r2SCAN+rVV10 gives C4H4B2N20 (space group P-1, triclinic) an electron effective mass of 7.00 m_e.

r2SCAN+rVV10 predicts that NbRbOBr4 (space group C2, monoclinic) has an electron effective mass of 2.60 m_e.

r2SCAN+U predicts that Mg30TiVO32 (space group P4/mmm) has an electron effective mass of 0.37 m_e.

r2SCAN+rVV10 gives the cesium lanthanum telluride CsLaTe2 (space group R-3m, rhombohedral) an electron effective mass of 0.56 m_e.

r2SCAN gives K7Ag3O8 (space group P1) an electron effective mass of 13.00 m_e.

r2SCAN gives the rubidium sodium ruthenium oxide Rb3NaRu2O8 (space group P-3m1, trigonal) an electron effective mass of 9.30 m_e.

r2SCAN+U gives LaCrF7 (space group P21/c) an electron effective mass of 25.00 m_e.

r2SCAN predicts that AlGeP (space group P3m1, trigonal) has an electron effective mass of 0.38 m_e.